At the DFT (PBEsol) level, CaPb4S2Se3 (space group Cm, no. 8) shows a VRH shear modulus G of 30.30 GPa, an aggregate Young's modulus Y (VRH) of 76.96 GPa, an ω_max(Γ) of the simulation cell of 206.6 cm-1, a ΔE_mix vs. I4/m CaPb4S5 and I4/m CaPb4Se5 of 6.632 meV/atom, a Poisson's ratio ν_H in the Hill approximation of 0.270 and a longitudinal sound speed in the polycrystalline material of 3.644 km/s.

At the DFT (PBEsol) level, Ti3NbPdPt (space group I4/mmm) shows a mean density of states in a window of roughly ±0.4 eV centred on E_F of 1.151 states/eV per atom and an ω_max(Γ) of the simulation cell of 280.2 cm-1.